First-principles data

| Compound | Space group | System | Theory | Remark | Result |
|---|---|---|---|---|---|
| zinc-blende Si$_{0.5}$Ge$_{0.5}$ | No. 216 | Zr hopping between interstitial positions, an ordered alloy, path: the lowest for long-range travel, charge 0 | r²SCAN | a doubtful electronic state; not checked against measurements | diffusion barrier 2.08 eV; migration volume ΔV$_m$ = ∂E$_m$/∂P 11.6 Å3; strain derivative of the migration barrier for biaxial strain in the (001) plane (tensile positive), minimum over orientations -125 meV/%; maximum ∂E$_m$/∂ε$_{biax}$ over orientations, (001) plane, tensile strain positive -53 meV/%; minimum strain derivative of the migration barrier over orientations, uniaxial stress along [110] (tensile strain positive) -120 meV/%; upper limit over orientations of the slope of hopping barrier versus tensile strain, uniaxial loading along [110] 44 meV/% |
| diffusion of the Si self-interstitial along the coincidence interface of Pnma NiSi(010) with two sheets of graphene | - | near-coincidence match of 4:21 surface cells, in-plane rotation 12.6°, misfit accommodated by straining graphene 2.4% and 1% | RPBE+D4 | the same calculation in r2SCAN missed its lab check; an idealized interface | E$_m$ along [100] 0.70 eV; E$_m$ along [00$\bar{1}$] 0.70 eV |
| cubic In$_2$O$_3$ | - | H hopping between interstitial positions, path: the lowest for long-range travel, charge +1 | GGA-PBEsol | not checked against measurements | diffusion barrier 0.67 eV; migration volume ΔV$_m$ = ∂E$_m$/∂P 1.6 Å3; strain derivative of the migration barrier for biaxial strain in the (001) plane (tensile positive), minimum over orientations -52 meV/%; maximum ∂E$_m$/∂ε$_{biax}$ over orientations, (001) plane, tensile strain positive 27 meV/%; minimum strain derivative of the migration barrier over orientations, uniaxial stress along [110] (tensile strain positive) -35 meV/%; upper limit over orientations of the slope of hopping barrier versus tensile strain, uniaxial loading along [110] 20 meV/% |
| zinc-blende GaP | F-43m | N migration by the interstitial mechanism, path: the lowest for long-range travel, charge 0 | r²SCAN | not checked against measurements | diffusion barrier 1.42 eV; migration volume ΔV$_m$ = ∂E$_m$/∂P -0.8 Å3; strain derivative of the migration barrier for biaxial strain in the (001) plane (tensile positive), minimum over orientations -48 meV/%; maximum ∂E$_m$/∂ε$_{biax}$ over orientations, (001) plane, tensile strain positive 111 meV/%; minimum strain derivative of the migration barrier over orientations, uniaxial stress along [110] (tensile strain positive) -24 meV/%; upper limit over orientations of the slope of hopping barrier versus tensile strain, uniaxial loading along [110] 70 meV/% |